formula  symmetry  functional  N_v at 300 K [per cm³]  E(VB) − E(VB−1) in the spin channel of the valence-band maximum [eV]  separation of the valence-band edges of the two spin channels [eV]
MgInMoF₆  P-31c  r²SCAN+U  9.3e+19  0.12  0.42
ZnPaBr₆  C2/m  r²SCAN+rVV10  2.7e+21  1.94  1.98